r2SCAN gives CuI (space group F-43m) (in shear on (111) along [11-2], other stresses relaxed) (remark: not checked against measurements; another distortion may set in much earlier) a shear strain (engineering) at peak stress of 46.4 %.
HSE06 predicts that Pd on Sn's site in rutile SnO2 (space group P42/mnm) (charge +1, spin 1/2, about C2v symmetry, nucleus: O with 1 Pd at 1.95 Å and 2 Sn at 2.10 Å, 3.9 Å from the atom with the most spin) (remark: the sign means little, as η is near 1) has a ¹⁷O CQ of 8.14 MHz and a η_EFG of 0.96.
LAK on r2SCAN geometries predicts that an O atom (bonded to 1 In and 2 Ga; 2.28 Å from the defect) at interstitial H (charge -1; as a hydroxyl; nearest metals In at 2.5 Å, In at 2.6 Å, In at 2.7 Å, Ga at 2.8 Å and Ga at 3.1 Å) in amorphous In-Ga oxide (In:Ga = 2:1) (remark: such values missed their lab check; a learned potential made the glass; metals trap two of the electrons, and in HSE06 such forms are almost never as stable as charge +1; includes a lasting rearrangement of the glass) has a ¹⁷O NMR quadrupolar coupling parameter C_Q of 5.24 MHz.
optB88-vdW//rev-vdW-DF2 gives P(CH3)3* on Al/Cu-terminated θ-CuAl2(101) (1.41 nm² cell) (remark: not checked against measurements) an average binding energy per adsorbate at 0.7 per nm², with negative meaning bound of -1.14 eV, an average binding energy per adsorbate at 1.4 per nm², with negative meaning bound of -1.11 eV, an average binding energy per adsorbate at 2.1 per nm², with negative meaning bound of -1.07 eV and an average binding energy per adsorbate at 2.8 per nm², with negative meaning bound of -0.98 eV.
r2SCAN+rVV10 gives a Si atom (bonded to 2 Cl, and to N and Ti of the surface) of intact adsorbed SiCl2 on bare TiN(100) (coverage 0.86 per nm²) a silicon–chlorine bond length of 2.17 angstrom, a d(Si–N_surf) of 1.80 angstrom, a d(Si–Ti_surf) of 2.48 angstrom and a vertical position with respect to the top non-H surface atom prior to adsorption of 1.8 angstrom.
rev-vdW-DF2//r2SCAN+rVV10 predicts that the reaction GeCl2(g) + Cl* → GeCl3* (insertion in a surface bond) at a surface Sn atom next to Ge on Ge(001)-(2×1):Cl (2.56 nm² cell) (remark: not checked against measurements) has an activation barrier relative to the adsorbed state of 0.42 eV, a transition-state energy relative to the separated reactants of 0.01 eV, an energy barrier of the reverse step of 0.47 eV and an energetic span of the reaction path (largest rise from any state to a later one) of 0.42 eV.
PBEsol predicts that the O–As complex (O_{i}–As_{Ge}) in diamond-cubic Ge (at the measured lattice, charge +1, C1 symmetry) has a mean O–Ge distance over 2 neighbors of the defect O atom in a 64-site cell with one k-point of 1.784 angstrom.
r2SCAN predicts that an O atom (bonded to 4 In; 2.73 Å from the defect) at an O vacancy holding one H (charge -1; as H on metal; the missing O was bonded to 3 In and 1 Zn; nearest metals In at 1.8 Å, In at 2.3 Å, Zn at 2.7 Å, In at 3.7 Å and In at 3.8 Å) in amorphous In-Zn oxide (In:Zn = 2:1) (remark: such values missed their lab check; a learned potential made the glass; it may ionize in a larger cell; metals trap two of the electrons, and in HSE06 such forms are almost never as stable as charge +1) has a ¹⁷O NMR quadrupolar coupling parameter C_Q of 2.27 MHz and a quadrupolar asymmetry of 0.66.